First-principles data

Task: estimate the r2SCAN result for a neutral silicon-site vacancy (VSi) in BNi6Si2 (space group P31m) (27-atom cell, μi = μi(pure element)).
Answer: formation energy 2.92 eV